First-principles data

crystal & case & theory & remark & intensity-weighted band center in the harmonic approximation [cm-1] & harmonic vibrational frequency upon H-to-D isotopic substitution [cm-1] \\
\hline
saturated GaN(10-10) with one Ga–OH bond per topmost Ga and one N–H bond per topmost N & band of the symmetric Ga-N stretch of NH bonded to three Ga (7 modes per cell), A_cell = 1.0 nm² & r2SCAN+rVV10 & less sure, as it couples to atoms that were held & 495 & 442 \\